First-principles data

Calculations on a surface Zn atom (bonded to 3 O, and to Br of the adsorbate; level with the adsorbate-free surface's top heavy atom; Zn-O 1.94 to 2.08 Å, Zn-adsorbate Br 2.43 Å) beside reacted HBr (split into Br (on Zn) and H (on O)) on bare wurtzite ZnO(10-10) (coverage 0.75 per nm²) with PBEsol ΔSCF on r²SCAN+rVV10 geometries (remark: its lab check passed, but had no case like this; its calibration, in a metal, may not carry over; other products may be lower) yield a BE(Zn 2p3/2) relative to E$_{vac}$ of the surface prior to adsorption (single-line experimental calibration) of 1026.87 eV.
Calculations on the In$_{Hf}$-Al$_{Hf}$ associate in monoclinic HfO$_{2}$ (#14) (charge -1, spin 1/2, about C1 symmetry, nucleus: Hf with 7 O at 2.07 to 2.21 Å, 3.13 Å from the atom with the most spin) with HSE06 (remark: this charge is never the stable one) yield a net unpaired spin inside the atomic Voronoi polyhedron of -0.005 electrons and a d-orbital spin population in the atom's PAW sphere of -0.004 electrons.
Calculations on the pre-reaction complex of the gas-phase protonolysis CoCl2 + (CH3)2NNH2 → Co(CH3N(CH3)NH)Cl + HCl (multiplicity = 4) with ωB97X-D3(BJ) yield a Co–Cl distance (bond broken in the reaction) of 2.18 Å, a Co-Cl Mayer bond order (bond broken by the reaction) of 0.88, a H–N distance (bond broken in the reaction) of 1.02 Å, a H-N Mayer bond order (bond broken by the reaction) of 0.97, a d(Co–N) for the bond formed by the reaction of 2.08 Å and a Mayer bond order for the cobalt–nitrogen bond established in the course of the reaction of 0.44.
With transition-state theory on rev-vdW-DF2//r²SCAN+rVV10, we obtain for the ligand transfer F* + AlCl(CH3)2 → Cl* + AlF(CH3)2, which hands Cl to a top Sn atom (originally bonded to 6 F) on SnF4(001) (1.65 nm² cell) (remark: r2SCAN+rVV10 missed its lab check on barriers; a higher saddle may lie on the way; the products lie above the transition state) a log10 of the rate constant (s⁻¹) from the adsorbed state at 150 °C of 8.4, a log10 of the rate constant (s⁻¹) from the adsorbed state at 250 °C of 9.2 and a log10 of the rate constant (s⁻¹) from the adsorbed state at 350 °C of 9.7.
With r²SCAN+rVV10, we obtain for a Cl atom (bonded to 2 Ga of the surface) of reacted SiH2Cl2 (split into SiH2 (on O) and 2 × Cl (on Ga)) on bare β-Ga$_{2}$O$_{3}$ (010) surface (coverage 0.73 × 10¹⁴ cm⁻²) (remark: the surface is metastable, as it has a lower form; other products may be lower) a shortest Cl–Ga bond length to the surface of 2.27 Å, a maximum Cl–Ga bond distance to the substrate of 2.45 Å and a height above the topmost non-hydrogen atom of the adsorbate-free surface of 1.5 Å.
With HSE06, we obtain for a near-interface O vacancy complexed with 2 H atoms at a-SiO$_{2}$/β-Ga$_{2}$O$_{3}$($\bar{2}$01) (1.0 Å into β-Ga$_{2}$O$_{3}$ from interface 1) (remark: one site in one model; a metastable level; the passivant doesn't stay bonded at the defect; the defect moves or rebonds away from this site; a nearby site is lower; a lower state of another sort isn't counted; includes a wider rearrangement of the stack; its depth differs with its charge; this method missed its lab check) an ε(+4/+3) above the β-Ga$_{2}$O$_{3}$ valence band maximum of 2.37 eV.
With rev-vdW-DF2, we obtain for the decomposition of chemisorbed or physisorbed N(CH$_{3}$)$_{2}$ to surface-bound CH$_{3}$NCH$_{2}$ and H on Al/Ru-terminated RuAl(110) (remark: this method missed its lab check) an energy barrier for the surface reaction from the adsorbed initial state of 0.27 eV.
With r2SCAN, we obtain for Ge$_{Ti}$ in anatase (TiO$_{2}$) (total magnetic moment 1 μB for q = +1 and 0 μB for q = 0) (remark: one charge would lose its carrier to a band; from an extrapolated curve; such values missed their lab check) a Franck–Condon energy E$_{FC}$ in final charge state +1, from the ground-state geometry of initial charge state 0 of 0.56 eV and a Huang–Rhys factor S for relaxation in charge state +1 from the geometry of charge state 0 of 13.
With HSE06, we obtain for the Mn$_{Ga}$-Al$_{Ga}$ associate in wurtzite GaN (charge +1, spin 3/2, about C1 symmetry, nucleus: Ga with 4 N at 1.94 to 2.00 Å, 3.2 Å from the atom with the most spin) a ⁶⁹Ga quadrupole coupling constant of 16.7 MHz, an asymmetry parameter of the electric-field-gradient (EFG) tensor of 0.27, a net unpaired spin inside the atomic Voronoi polyhedron of 0.010 electrons, a s-orbital spin population in the atom's PAW sphere of 0.004 electrons and a site-projected net spin of p character (PAW sphere) of 0.007 electrons.
Calculations on Ge-Si bond oxidation by H$_{2}$O$_{2}$ + F⁻ (aqueous, SiGe cluster model Ge(SiH$_{3}$)$_{2}$(OH)-SiH$_{3}$) (1 mol dm⁻³ preassociated etchant, 3 further water molecules treated explicitly, oxidation in more than one elementary step) with PBE0-D3(BJ)/SMD//B3LYP-D4 (remark: this method missed its lab check; the change with temperature is unreliable; ωB97M-V's barriers for Ge and SiGe are far above those from measured etch rates) yield a log₁₀(k$_{TST}$/s⁻¹) per bond (80 °C, [preassociated etchant] = 1 M) of 1.7.
Calculations on a-In-Ga-Zn-O (In:Ga:Zn = 1:1:2) containing an H_i defect (simulation cell of 162 atoms, sample ID 8) with HSE06 + transition-state theory with r²SCAN prefactors (remark: a learned potential made the glass; the activation energy is too high, to judge by measurements) yield a log₁₀(D / cm² s⁻¹) at 100 °C for E$_{F}$ = E$_{CBM}$, including trapping at q = -1 of -15.5, a log₁₀(D / cm² s⁻¹) at 200 °C for E$_{F}$ = E$_{CBM}$, including trapping at q = -1 of -12.6, a log₁₀(D / cm² s⁻¹) at 300 °C for E$_{F}$ = E$_{CBM}$, including trapping at q = -1 of -10.8 and a log₁₀(D / cm² s⁻¹) at 400 °C for E$_{F}$ = E$_{CBM}$, including trapping at q = -1 of -9.5.
Calculations on the protolytic elimination of HCl from TaCl$_{5}$ + CH$_{3}$CH$_{2}$OH to form Ta(CH$_{3}$CH$_{2}$O)Cl$_{4}$ in the gas phase with transition-state theory with Eckart tunneling on CCSD(T)//ωB97X-D3(BJ) (remark: the same calculation in ωB97M-V missed its lab check on rates; overstated, as the saddle lies below the reactants; its basis overbinds saddles with such heavy atoms, so the barrier is probably too low) yield a log₁₀ of the rate coefficient in cm³ molecule⁻¹ s⁻¹ at 100 °C in the high-pressure limit of -12.5, a log₁₀ of the rate coefficient in cm³ molecule⁻¹ s⁻¹ at 200 °C in the high-pressure limit of -12.9, a log₁₀ of the rate coefficient in cm³ molecule⁻¹ s⁻¹ at 300 °C in the high-pressure limit of -13.2 and a log₁₀ of the rate coefficient in cm³ molecule⁻¹ s⁻¹ at 400 °C in the high-pressure limit of -13.3.
With r²SCAN+rVV10, we obtain for the reaction Si-O + CH3OH → Si-OCH3 + H-O of one molecule with one Si-O bond in glassy La$_{2}$Si$_{2}$O$_{7}$ (final state for a typical Si–O bond (1.64 Å), Si coordinated by 4 O, leaving O coordinated by 1 Si and 2 La, angles to the bond 86° and 165°) (remark: a learned potential made the glass; other bonds change too; the molecule splits at another bond first) a leaving-group distance d(Si–O_lg) at the attacked Si of 3.42 Å, a Si–O distance (attacked atom to the molecule's O) of 1.67 Å, an interatomic distance between the reacting molecule's O and the migrating H of 2.72 Å and a separation between the departing oxygen and the hydrogen being transferred of 0.97 Å.
With r²SCAN+rVV10//rev-vdW-DF2, we obtain for adsorbed Mo(C$_{6}$H$_{6}$)$_{2}$ on the Mo–Si-terminated t-MoSi$_{2}$(110) surface (t = tetragonal) (remark: the same calculation in rev-vdW-DF2 missed its lab check on binding energies) a free energy of adsorption with harmonic vibrational contributions at 200 °C and 10 Pa of 0.27 eV, a free energy of adsorption with harmonic vibrational contributions at 300 °C and 10 Pa of 0.52 eV and a free energy of adsorption with harmonic vibrational contributions at 400 °C and 10 Pa of 0.76 eV.
With HSE06-D3//r²SCAN+rVV10, we obtain for adsorbed CF on TMS-capped α-cristobalite SiO$_{2}$(101), 2.4 O-TMS/nm² and 2.4 OH/nm² (coverage 0.61 per nm², reacted: C2H3F (with CH3 from the surface, on Si)) (remark: not checked against measurements; one of several forms of this termination; other products may be lower) an adsorption energy of the reacted state relative to the gas-phase molecule (negative if exothermic) of -3.26 eV.
With PBEsol on HSE06 geometries, we obtain for Cd$_{In}$ in c-In$_{2}$O$_{3}$ (charge 0, spin 1/2, on the In site with 6 O at a mean 2.19 Å, about C2 symmetry, nucleus: In with 6 O at 2.13 to 2.24 Å, 2.24 Å from the atom with the most spin, mean of 2 alike) (remark: the isotropic part lacks core polarization) a ¹¹⁵In isotropic hyperfine constant of -56.4 MHz and a ¹¹⁵In dipolar hyperfine coupling T (A∥ = A$_{iso}$ + 2T) of 0.26 MHz.